First-principles data

Formula & Space group & System & Theory & Result & experimental value \\
\hline
Ti4CN3 & C2/m & - & GFN1-xTB (tight binding) & lowest optical-branch frequency at the BZ center (negative for an imaginary mode) 144.7 cm⁻¹ & - \\
ordered InAs0.5P0.5 & P21/m, No. 11 & - & PET-MAD-S 1.6 (machine-learned potential) & lowest optical-branch frequency at the BZ center (negative for an imaginary mode) 40.24 cm⁻¹ & - \\
Cs2IBr & Fm-3m & -1.6% biaxial strain in the (001) plane & DFT-PBE & lowest optical-branch frequency at the BZ center (negative for an imaginary mode) 48.57 cm⁻¹ & - \\
γ-titanium monohydride & P42/mmc, No. 131 & (001) biaxial strain, ε∥ = +3%, ε⊥ = 0 & DFT-PBE & lowest optical-branch frequency at the BZ center (negative for an imaginary mode) 182.5 cm⁻¹ & - \\
AuAsF4 & Cmmm & - & PET-MAD-S 1.6 (machine-learned potential) & lowest optical-branch frequency at the BZ center (negative for an imaginary mode) -278.6 cm⁻¹ & - \\
ZrCuSi2 & P4/nmm, No. 129 & ε_biax = -3% in the (001) plane & DFT (r2SCAN) & lowest optical-branch frequency at the BZ center (negative for an imaginary mode) 142.0 cm⁻¹ & - \\
wurtzite ZnS & P63mc & +2.25% uniaxial strain along [0001] & DFT (r2SCAN) & lowest optical-branch frequency at the BZ center (negative for an imaginary mode) 73.71 cm⁻¹ & - \\
CdZn5S4Se2 & P3m1, No. 156 & - & Stillinger-Weber (force field) & lowest optical-branch frequency at the BZ center (negative for an imaginary mode) 39.60 cm⁻¹ & - \\
W2MoSi6 & C222, No. 21 & ε_biax = -1% in the (001) plane & DFT-PBEsol & lowest optical-branch frequency at the BZ center (negative for an imaginary mode) 156.2 cm⁻¹ & - \\
cubic Laves phase Au2Pb & - & - & DFT-PBEsol & lowest optical-branch frequency at the BZ center (negative for an imaginary mode) -27.23 cm⁻¹ & - \\
silicon carbide & P3m1, No. 156 & +1.12% shear deformation between [0001] and [1-100] & DFT-PBEsol & lowest optical-branch frequency at the BZ center (negative for an imaginary mode) 162.5 cm⁻¹; ⟨ε∞⟩ 7.162; orientationally averaged refractive index in the long-wavelength limit 2.676 & unstrained SiC (3C, F-43m): electronic permittivity = 6.52 (index squared extrapolated to zero photon energy, refractive index extrapolation); unstrained SiC (α, wurtzite, P63mc): refractive index = 2.65 (300 K) \\
GaAlSb2 & P-4m2 & - & DFT-PBEsol & lowest optical-branch frequency at the BZ center (negative for an imaginary mode) 56.07 cm⁻¹ & - \\